Computed values

compound & case & method & In-F distance (breaking bond) [Å] & In-F Mayer bond order (breaking bond) & Si-H distance (breaking bond) [Å] & Si-H Mayer bond order (breaking bond) & In-H distance (forming bond) [Å] & In-H Mayer bond order (forming bond) \\
\hline
InH₂F + SiH₄ → InH₃ + SiH₃F ligand-exchange transition state in the gas phase & S = 0 pathway & ωB97X-D3(BJ) & 2.19 & 0.29 & 1.70 & 0.53 & 1.87 & 0.43 \\